Computed values

## Al2TiO4 [Fd-3m]
r2SCAN+U results
remark: the magnetic order is undecided
magnetic moment: 0.29 μB per atom

## In$_3$NbS$_6$ [I-4m2]
r2SCAN+rVV10 results
remark: the magnetic order is undecided
magnetic moment: 0.00 μB per atom

## BaCo$_4$RuO$_7$ [Cc]
r2SCAN+U results
remark: the magnetic order is undecided
magnetic moment: 0.31 μB per atom

## Hf7Si [C2/m]
r²SCAN results
magnetic moment: 0.00 μB per atom

## Ni$_2$SeS [P4/nmm]
r2SCAN+rVV10 results
magnetic moment: 0.00 μB per atom

## ScZrTa$_3$WC$_4$ [R3m]
r²SCAN results
magnetic moment: 0.00 μB per atom

## NiGe3 [P-1]
r²SCAN results
magnetic moment: 0.00 μB per atom

## CuInXeBr$_4$ [P-3]
r2SCAN+rVV10 results
magnetic moment: 0.00 μB per atom